Computed values

At the r²SCAN+rVV10 shifted to the HSE06 gap level, KTl$_2$YCl$_6$ (P2$_1$/c, #14) shows a refractive index at 589 nm nearly normal to the ab plane of 1.86, a n (λ = 589 nm, E at 9° to a) of 1.88 and a refractive index n along [010] at λ = 589 nm of 1.89.

According to r²SCAN+U shifted to the HSE06 gap, CrTiO$_4$ (C2/m, #12) has a refractive index at 589 nm normal to the bc plane of 2.40, a refractive index n along [010] at λ = 589 nm of 2.93 and a n (E ∥ c, λ = 589 nm) of 2.98.

At the r²SCAN+rVV10 shifted to the HSE06 gap level, La$_2$PdSe$_3$ (Pnma, #62) shows a refractive index for 589 nm light polarised parallel to the a-axis of 3.80, a refractive index n along [010] at λ = 589 nm of 3.82 and a n (E ∥ c, λ = 589 nm) of 3.97.

According to r²SCAN+U shifted to the HSE06 gap, SrNi$_2$Fe(PO$_4$)$_3$ (Imma, #74) has a refractive index for 589 nm light polarised parallel to the a-axis of 1.81, a refractive index n along [010] at λ = 589 nm of 1.79 and a n (E ∥ c, λ = 589 nm) of 1.80.

According to r²SCAN+rVV10 shifted to the HSE06 gap, CdTe (P4$_2$/mnm, #136) has a n$_o$(589 nm) of 2.91 and a n (E ∥ c, λ = 589 nm) of 2.95. In experiments on CdTe (F-43m), the refractive index is 2.8 (single crystal) and the refractive index is 2.6 (at 10000 nm).

At the r²SCAN+rVV10 shifted to the HSE06 gap level, CsCeSiS$_4$ (Pnma, #62) shows a refractive index for 589 nm light polarised parallel to the a-axis of 2.00, a refractive index n along [010] at λ = 589 nm of 2.04 and a n (E ∥ c, λ = 589 nm) of 2.06.

According to r²SCAN+rVV10 shifted to the HSE06 gap, FrAlS$_2$ (C2/c, #15) has a refractive index n along [010] at λ = 589 nm of 1.96, a refractive index at 589 nm normal to the bc plane of 1.96 and a n (E ∥ c, λ = 589 nm) of 2.02.

At the r²SCAN shifted to the HSE06 gap + SOC level, BiGeF5 (P1) shows a n (λ = 589 nm, E at 20° to a) of 1.77, a refractive index at 38° from [001] at a wavelength of 589 nm of 1.78 and a 589 nm refractive index along an indicatrix axis inclined at 20° to b of 1.80.

According to r²SCAN+U shifted to the HSE06 gap, AcNiIrO$_6$ (P312, #149) has a n$_o$(589 nm) of 3.30 and a n (E ∥ c, λ = 589 nm) of 2.60.

At the r²SCAN shifted to the HSE06 gap level, Cd2AuPuO6 (C2/m) shows a refractive index at 44° from [001] at a wavelength of 589 nm of 2.00, a refractive index n along [010] at λ = 589 nm of 2.13 and a n (λ = 589 nm, E at 19° to a) of 2.34.

At the r²SCAN shifted to the HSE06 gap level, K$_2$NbSi$_6$O$_{15}$ (P$\bar{1}$, #2) shows a n (λ = 589 nm, E at 11° to a) of 1.60, a 589 nm refractive index along an indicatrix axis inclined at 39° to b of 1.61 and a 589 nm refractive index along an indicatrix axis inclined at 54° to b of 1.62.

According to r²SCAN+rVV10 shifted to the HSE06 gap, Ba$_2$N$_2$S (C2/c, #15) has a 589 nm refractive index along an indicatrix axis inclined at 6° to b of 3.91, a refractive index at 589 nm nearly normal to the ab plane of 2.68 and a n (λ = 589 nm, E at 5° to a) of 2.69.

At the r²SCAN+rVV10 shifted to the HSE06 gap level, La2ZnSnSe5 (Cmc21) shows a refractive index for 589 nm light polarised parallel to the a-axis of 3.74, a refractive index n along [010] at λ = 589 nm of 3.82 and a n (E ∥ c, λ = 589 nm) of 3.78.

At the r²SCAN+rVV10 shifted to the HSE06 gap level, C21H25NO6 (P1) shows a refractive index at 29° from [001] at a wavelength of 589 nm of 1.61, a n (λ = 589 nm, E at 21° to a) of 1.70 and a 589 nm refractive index along an indicatrix axis inclined at 51° to b of 1.79.

At the r²SCAN shifted to the HSE06 gap level, MgCd2WO6 (P21/c) shows a refractive index at 59° from [001] at a wavelength of 589 nm of 2.27, a refractive index n along [010] at λ = 589 nm of 2.29 and a n (λ = 589 nm, E at 25° to a) of 2.32.

According to r²SCAN+rVV10 shifted to the HSE06 gap, Ag₂ZnSnTeS₃ (Cm) has a refractive index n along [010] at λ = 589 nm of 2.45, a n (λ = 589 nm, E at 17° to a) of 2.92 and a refractive index at 50° from [001] at a wavelength of 589 nm of 3.14.